First-principles data

| Compound | Symmetry | Case | Functional | Remark | Result |
|---|---|---|---|---|---|
| Os | P63/mmc | I2 stacking fault on (0001), under 3% tensile strain along the plane's normal, counting the work against that constant stress | DFT-r2SCAN | not checked against measurements | fault energy per unit area 604 mJ/m² |
| V_O in the a-SiO2/W(110) stack (two W(110) electrodes, O excess of 1.8 nm⁻²) | - | amorphous SiO2 region, 3.8 Å away from the last atomic plane of the electrode at interface 2, bonded to 2×Si, 8.8×10¹³ cm⁻² | LAK | one site in one model | defect-to-electrode electron transfer (Bader charge analysis) 0.03 |
| aqueous cleavage of the Ge-Ge bond of GeH2(GeH3)-GeH3 (a cluster model of germanium) by F⁻ with NH4⁺ | - | explicit solvation by 3 extra waters, 1 molar etchant in preassociated form, direct channel, not via an adduct | ωB97M-V/SMD//B3LYP-D4 | this method missed its lab check; no saddle was found, so a constrained structure stands in for it | Gibbs energy at 25 °C of transition state 1 (Ge–F formation with Ge–Ge scission) with respect to the infinitely separated reactants 137.8 kJ/mol; relative free energy of TS2 at 25 °C (Ge-O bond formation, separated reactants taken as zero) 141.5 kJ/mol |
| m-hafnium oxide | - | Pd_Hf, charge 0, atom: Pd with 6 O at 1.96 to 2.16 Å, part of the defect | r2SCAN ΔSCF | such values missed their lab check, which had only other elements | initial-state Pd 3d binding-energy shift with respect to the Pd_Hf defect with charge -2 4.01 eV |
| clean Co(0001) surface | - | reaction butanal → C4H7O* + H* (by C-H scission), lateral cell area: 0.84 nm² | rev-vdW-DF2//r2SCAN+rVV10 | r2SCAN+rVV10 missed its lab check on barriers | reaction barrier from the adsorbed state 0.14 eV; ΔE‡ relative to the separated reactants -0.89 eV |
| nickel monosilicide (NiSi) | Pnma, no. 62 | Cl_i migration, at rest Cl takes a site of Si and pushes that atom out, at the highest saddle for diffusion along [100], Cl next to 2 Ni and 2 Si, host Si displaced off the lattice sites | DFT-r2SCAN | rough, from a coarse k-mesh | V_rel 25.7 Å3 |
| HfO2/SiO2/Si0.75Ge0.25(001) (channel strained to Si) | - | O atom (bonded to 4 Hf at 2.11 to 2.32 Å; 1.9 Å into the amorphous HfO2 from the SiO2/HfO2 interface nearest the channel's upper face) in a stack | HSE06 ΔSCF | atoms' shifts narrowly missed their lab check; one small model of the interface; the alloy is an ordered stand-in; includes this model's interface dipole | O 1s photoelectron peak shift in binding energy, zeroed at the mean line within the amorphous SiO2 film on the channel's upper side -1.15 eV |
| c-boron nitride | - | Ni_B | r2SCAN with HSE06 band edges | less sure for a partly filled d or f shell; the host's gap may be too narrow; this method missed its lab check | E(0/+) - E_VBM 0.82 eV; donor ionization energy (0/+) 4.97 eV; acceptor ionization energy (-/0) 3.15 eV; E_CBM - E(-/0) 2.64 eV; E(2-/-) - E_VBM 5.16 eV; E_CBM - E(2-/-) 0.63 eV |
| molybdenum (Mo) | Im-3m, no. 229 | substrate-free layer, 0.73 nm thick, parallel to the (111) plane, slab of 8 atomic layers, ordered N adlayer (5.8 atoms/nm²) on the top surface | RPBE on rescaled r2SCAN geometries | - | DOS(E_F) normalised by the number of atoms in the conductor 0.664 states/(eV atom) |
| 180° (010) wall between ferroelectric domains of Pca21 orthorhombic Hf0.500Zr0.500O2 | - | tetragonal distortion pattern reversed across the wall, polar layers aligned, Pbca-like at the wall, single random configuration of 168 sites | LDA on r2SCAN+rVV10 geometries | not checked against measurements | domain wall energy -32 mJ/m²; mean barrier for the wall to move one step, held flat (with oxygen staying in its cation tetrahedron) 553 mJ/m² |
| tetragonal (P42/nmc) ZrO2 with Ga on 6.25% of the cation sites and compensating vacancies on 1.56% of the O sites | - | clamped to the polar phase's (001) plane at -3% biaxial strain, in its own lowest orientation, one quasi-random Zr30Ga2O63 cell | r2SCAN+rVV10 | - | density ρ 6.151 g/cm^3; effective polar optical phonon frequency 246 cm^-1 |
| bare TiN(100) | - | (benzene)(1,3-cyclohexadiene)ruthenium adsorbed on a full inhibitor layer of acetylacetone (enol) (bound by Hacac → C5H7O2* + ½ H2; 3.4 per nm²), less one molecule per cell,, 1.78 nm² cell | rev-vdW-DF2//r2SCAN+rVV10 | not checked against measurements; its electronic state is in doubt | E_ads of the molecule (negative = bound) -0.52 eV |